When rhombohedral Ti$_3$TaC$_2$N$_2$ in #166 (+2.25% equibiaxial strain in (10$\bar{1}$0), other strain components zero) is calculated with SG4, the calculated VBM–CBM gap is 0.00 eV.